Computed values

Within r2SCAN, the Ni_Ta defect in ferroelectric lithium metatantalate is found to have an unpaired-spin count for q = +3 of 0.0, an unpaired-spin count for q = +2 of 1, an unpaired-spin count for q = +1 of 0.0, an unpaired-spin count for q = -1 of 0.0, an unpaired-spin count for q = -2 of 1 and an unpaired-spin count for q = -3 of 2.
Pt on Al's site in ScAl7N8 in Cm (an ordered alloy, on the 2a site with 4 N neighbours at a mean 1.91 Å) was studied in r2SCAN (remark: the spin is unsure), where its unpaired-spin count for q = +3 equals 0.0, its unpaired-spin count for q = +2 equals 1, its unpaired-spin count for q = 0 equals 1, its unpaired-spin count for q = -2 equals 1, its unpaired-spin count for q = -3 equals 0.0 and its on-site magnetic moment of Pt in the +2 charge state, integrated over the PAW sphere equals 0.35 μ_B.
The In_Zr defect in hafnium zirconate in Cmmm was studied in r2SCAN, where its unpaired-spin count for q = +1 equals 0.0.
Within r2SCAN, Pb on Zn's site in zinc-blende ZnSe in F-43m is found to have an unpaired-spin count for q = +2 of 0.0, an unpaired-spin count for q = +1 of 1, an unpaired-spin count for q = 0 of 0.0 and an on-site magnetic moment of Pb in the +1 charge state, integrated over the PAW sphere of 0.11 μ_B.
The Niᵢ defect in cubic InAl₃P₄ in P4̄3m (ordered alloy) was studied in r2SCAN (remark: a lower state may be missing), where its unpaired-spin count for q = +2 equals 2, its unpaired-spin count for q = +1 equals 1, its unpaired-spin count for q = 0 equals 0.0, its on-site magnetic moment of Ni in the +2 charge state, integrated over the PAW sphere equals 1.06 μ_B and its on-site magnetic moment of Ni in the +1 charge state, integrated over the PAW sphere equals 0.65 μ_B.
The Co_Ba defect in rhombohedral barium metatitanate was studied in r2SCAN, where its unpaired-spin count for q = +2 equals 3, its unpaired-spin count for q = 0 equals 3 and its unpaired-spin count for q = -1 equals 2.
Within r2SCAN, Na on Al's site in InAl3As4 in P-43m (an ordered alloy) (remark: the spin is unsure) is found to have an unpaired-spin count for q = 0 of 2, an unpaired-spin count for q = -1 of 1, an unpaired-spin count for q = -2 of 0.0 and an on-site magnetic moment of Na in the 0 charge state, integrated over the PAW sphere of 0.01 μ_B.
Within r2SCAN, the As_Y defect in YAG (yttrium aluminium garnet) is found to have an unpaired-spin count for q = -2 of 0.0.